Simulation summary

At the r2SCAN+U level, SrCrP2O7 (space group P21/c) (remark: Some of its fitted couplings may be false, so none of these values can be relied on) shows a mean-field transition temperature T<sub>MF</sub> of 13 K, a Weiss temperature θ<sub>W</sub> of -10 K, a spin-wave bandwidth of 2.1 meV, a spin-wave velocity v<sub>sw</sub> (maximum) of 1.2 km/s and a min. magnon speed of 0.10 km/s.
At the r2SCAN+U level, monoclinic TlCoCrF<sub>6</sub> (space group #8) shows a mean-field transition temperature T<sub>MF</sub> of 20 K, a Weiss temperature θ<sub>W</sub> of -29 K and a spin-wave bandwidth of 4.8 meV.
According to DFT-r2SCAN, BiGaTi2S6 (space group P21/m, No. 11) has a mean-field transition temperature T<sub>MF</sub> of 590 K, a Weiss temperature θ<sub>W</sub> of 351 K and a spin-wave bandwidth of 754 meV.
At the r2SCAN+rVV10 level, triclinic OsTe<sub>2</sub>Cl<sub>12</sub> (space group #2) shows a mean-field transition temperature T<sub>MF</sub> of 9.3 K, a Weiss temperature θ<sub>W</sub> of 1.1 K, a spin-wave bandwidth of 3.7 meV and a spin-wave velocity v<sub>sw</sub> (maximum) of 1.7 km/s.